DFT results

PBEsol on HSE06 geometries run on diamond cubic Si in Fd-3m, As on Si's site next to Pt on Si's site, charge 0, spin 1/2, about Cs symmetry, nucleus: Si with 4 Si at 2.35 to 2.39 Å, 3.79 Å from the atom with the most spin, mean of 2 alike (remark: the isotropic part lacks core polarization) finished: isotropic ²⁹Si hyperfine coupling a = -16.6 MHz, axial ²⁹Si hyperfine coupling b (A∥ = a + 2b) = -2.37 MHz